Calculated properties

At the revPBE level, CuZn (R-3m) shows an electronic density of states near the Fermi level (within about 0.4 eV) of 0.259 states/eV per atom.

At the r²SCAN level, ordered Ge₂.₅Si₀.₅C (R3m) shows an electronic density of states near the Fermi level (within about 0.4 eV) of 0.101 states/eV per atom.

At the r²SCAN level, a neutral V vacancy in VSe2 (P-3m1) (under +1.5% of biaxial strain in the (0001) plane, 24-atom cell) shows an electronic density of states near the Fermi level (within about 0.4 eV) of 0.542 states/eV per atom, a degree of spin polarisation around EF of 18.60 %, a net spin magnetic moment per cell of 2.765 Bohr magnetons and a largest atomic spin magnetic moment of 1.159 Bohr magnetons.

According to PBEsol, a 2D slab of Hf₃S₂Se₂Te₂ has an electronic density of states near the Fermi level (within about 0.4 eV) of 0.156 states/eV per atom.

According to LDA, Pb3Si3N8 (C2) has an electronic density of states near the Fermi level (within about 0.4 eV) of 0.051 states/eV per atom.

According to LDA, Ti₄AlSi₃ (Pm) has an electronic density of states near the Fermi level (within about 0.4 eV) of 0.514 states/eV per atom.

According to GFN1-xTB (tight binding), P incorporated on the S sublattice in ordered TiSe₀.₅S₀.₅ (Pmm2) (biaxially strained by +1.2% in the (010) plane ({11-20} in parent hexagonal indices), 1 out of 8 replaced) (remark: doubtful: it relaxed to a cell whose proportions differ from the given one's by over 8%) has an electronic density of states near the Fermi level (within about 0.4 eV) of 2.764 states/eV per atom.

According to vdW-DF-cx, Ti incorporated on the Mo sublattice (site 1 of 3) in Mo₃ReSe₈ (Pmm2) (site fraction 1/6) has an electronic density of states near the Fermi level (within about 0.4 eV) of 0.449 states/eV per atom.

At the PBEsol level, Mn incorporated on the Ti sublattice in TiTaO₄ (I4₁md) (doped with 25% manganese) (remark: doubtful) shows an electronic density of states near the Fermi level (within about 0.4 eV) of 0.311 states/eV per atom and a degree of spin polarisation around EF of 47.46 %.

According to PBE, Zn incorporated on the Si sublattice in β1-Ni₃Si (site fraction 1/8) (remark: doubtful) has an electronic density of states near the Fermi level (within about 0.4 eV) of 0.643 states/eV per atom, a degree of spin polarisation around EF of -8.73 % and a net spin magnetic moment per cell of 1.347 Bohr magnetons.

According to rev-vdW-DF2, P incorporated on the Se sublattice (next to 3 Pt) in TaPtSe₄ (P-3m1) (site fraction 1/16) has an electronic density of states near the Fermi level (within about 0.4 eV) of 0.444 states/eV per atom.

At the r²SCAN level, the neutral H interstitial in α-Hf (36-site supercell) shows an electronic density of states near the Fermi level (within about 0.4 eV) of 0.757 states/eV per atom.

At the PBE level, Hf₃MoN₄ (Pmn2₁) shows an electronic density of states near the Fermi level (within about 0.4 eV) of 0.382 states/eV per atom.

According to r²SCAN, Sc2CuAl (Fm-3m) has an electronic density of states near the Fermi level (within about 0.4 eV) of 0.669 states/eV per atom.

At the PBEsol level, the neutral O interstitial in TaSi₄C₅ (P3m1) (40-site supercell) (remark: doubtful) shows an electronic density of states near the Fermi level (within about 0.4 eV) of 0.146 states/eV per atom.

At the WC level, Hf incorporated on the Ti sublattice in TiTaNbC₃ (P3m1) (site fraction 1/4) shows an electronic density of states near the Fermi level (within about 0.4 eV) of 0.328 states/eV per atom.

At the LDA level, a neutral vacant Ge site (next to 2 Ge and 2 Pb) in PbGe₃ (P-4m2) (32-site supercell) shows an electronic density of states near the Fermi level (within about 0.4 eV) of 0.262 states/eV per atom.

At the PBEsol level, a neutral vacant Mo site in ordered W₀.₈₇₅Mo₀.₁₂₅ (P-4m2) (32-site supercell) shows an electronic density of states near the Fermi level (within about 0.4 eV) of 0.533 states/eV per atom.

According to LDA, ZrCo2 (Fd-3m) has an electronic density of states near the Fermi level (within about 0.4 eV) of 1.243 states/eV per atom.

At the PBEsol level, B incorporated on the C sublattice (site 3 of 3) in ZrTa₅C₆ (P-3m1) (doped with 4.17% boron) shows an electronic density of states near the Fermi level (within about 0.4 eV) of 0.307 states/eV per atom.

At the LDA level, a neutral vacant S site (site 2 of 3) in NbWS₃Te (P3m1) (24-site supercell) shows an electronic density of states near the Fermi level (within about 0.4 eV) of 0.364 states/eV per atom.

According to optB88-vdW, a neutral Pb vacancy (next to 4 Ge) in GePb2 (I-4m2) (30-atom cell) has an electronic density of states near the Fermi level (within about 0.4 eV) of 0.460 states/eV per atom.

According to PBE, Pb₂Si₂Ge₃C (Fmm2) has an electronic density of states near the Fermi level (within about 0.4 eV) of 0.322 states/eV per atom.

At the LDA level, Ti₃CN₂ (P2₁/m) shows an electronic density of states near the Fermi level (within about 0.4 eV) of 0.342 states/eV per atom.

At the PBEsol level, a neutral Si-on-Ru antisite in CsCl-type SiRu (Pm-3m) (32-atom cell) shows an electronic density of states near the Fermi level (within about 0.4 eV) of 0.256 states/eV per atom.

According to PBEsol, FeCo (Pm-3m) (remark: doubtful) has an electronic density of states near the Fermi level (within about 0.4 eV) of 0.739 states/eV per atom and a degree of spin polarisation around EF of -56.85 %.

According to PBE, Si incorporated on the Al sublattice (next to 5 Al and 6 Cu) in η2-AlCu (site fraction 1/15) has an electronic density of states near the Fermi level (within about 0.4 eV) of 0.222 states/eV per atom.

At the SCAN level, TaN (P6₃/mmc) shows an electronic density of states near the Fermi level (within about 0.4 eV) of 0.140 states/eV per atom.

At the WC level, a neutral vacant Na site in NaIn₂ (P6/mmm) (36-site supercell) shows an electronic density of states near the Fermi level (within about 0.4 eV) of 0.416 states/eV per atom.

According to PBE, a neutral vacant vanadium site in VTaNbC₃ (P3m1) (24-site supercell) has an electronic density of states near the Fermi level (within about 0.4 eV) of 0.323 states/eV per atom.

At the PBEsol level, Hf₃AlN (Cmcm) shows an electronic density of states near the Fermi level (within about 0.4 eV) of 0.498 states/eV per atom.

According to r²SCAN, a neutral vacant Pt site in MnPtFe₆ (P4/mmm) (32-site supercell) has an electronic density of states near the Fermi level (within about 0.4 eV) of 0.720 states/eV per atom, a degree of spin polarisation around EF of -49.61 %, a net spin magnetic moment per cell of 80.18 Bohr magnetons and a largest atomic spin magnetic moment of 3.204 Bohr magnetons.